Calculated properties

Y₁₀Pb₃Sn₃ (#189) by r2SCAN meta-GGA -> B0 64 GPa
YCr₂Al₂₀ (#227) by r2SCAN meta-GGA -> B0 93 GPa
MgCuAl₃ (#51) by r2SCAN+rVV10 -> B0 87 GPa
DyRh₃B (#221) by GGA-PBEsol -> B0 205 GPa
TiV₆Mo₃ (#11) by r2SCAN meta-GGA -> B0 178 GPa
Cd₅TeSe₄ (#44) by r2SCAN+rVV10 -> B0 51 GPa
TiNb₂Mo (#216) by r2SCAN meta-GGA -> B0 178 GPa
Nb₅Ru (#65) by r2SCAN meta-GGA -> B0 201 GPa
HfCrB₄ (#65) by r2SCAN meta-GGA -> B0 257 GPa
Co₄Zn₂GaGe (#166) by r2SCAN meta-GGA -> B0 164 GPa
Ti₃N₂ (#71) by r2SCAN meta-GGA -> B0 215 GPa
Y₆GeS₄ (#63) by r2SCAN+rVV10 -> B0 88 GPa
Cr₇(PO₄)₆ (#2) by r2SCAN+U -> B0 142 GPa
SrGaGe₂ (#63) by r2SCAN meta-GGA -> B0 51 GPa
NiRh2InB (P4/mmm) by r2SCAN meta-GGA -> B0 205 GPa
La₆Au₂N (#14) by r2SCAN meta-GGA -> B0 44 GPa
CaGeN (#129) by r2SCAN+rVV10 -> B0 93 GPa
Y₂FeAl₄Ge₂ (#139) by r2SCAN meta-GGA -> B0 92 GPa
Be₈CoAl₈Si₇N₂₄ (#1) by r2SCAN meta-GGA -> B0 219 GPa
Nb2Ga3 (Fdd2) by r2SCAN meta-GGA -> B0 157 GPa
orthorhombic BaCl2 (Pnma) by r2SCAN meta-GGA -> B0 33 GPa [experiment: bulk modulus 47.2 GPa]
Ta₄InC₂ (#63) by r2SCAN meta-GGA -> B0 224 GPa
LiBa₄CuO₄(CO₃)₂ (#121) by r2SCAN meta-GGA -> B0 77 GPa
Ba₂SnTe₅ (#62) by r2SCAN+rVV10 -> B0 30 GPa
CoRu₃In (#8) by r2SCAN meta-GGA -> B0 193 GPa
AgMg2AlS4 (Pmn21) by r2SCAN meta-GGA -> B0 64 GPa
SrSn₃O₄ (#190) by r2SCAN meta-GGA -> B0 44 GPa
TaMoO₅ (#15) by r2SCAN meta-GGA -> B0 208 GPa
Sb₄Te₃S₃ (#26) by r2SCAN+rVV10 -> B0 26 GPa
Sr₃Zn₃Al₂ (#63) by r2SCAN meta-GGA -> B0 36 GPa
BiCuOS (P4/nmm) by r2SCAN+rVV10 -> B0 101 GPa
Rb₄CaBr₆ (#167) by r2SCAN meta-GGA -> B0 14 GPa